DFT results

Task: estimate the GGA-PBEsol result for Hf2SiGe3N8 (C2/m).
Answer: bulk modulus 217 GPa

Task: estimate the GGA-PBEsol result for In3 Mg2 (R-3m, #166).
Answer: bulk modulus 45 GPa

Q: What does Stillinger-Weber (force field) give for Cd2 Hg1 Se1 Te2 (P3m1, #156)?
A: The bulk modulus is 46 GPa.

Task: estimate the SevenNet-0+D3(BJ) (machine-learned potential) result for Ge1 In2 Mg1 O6 (R3, #146).
Answer: bulk modulus 145 GPa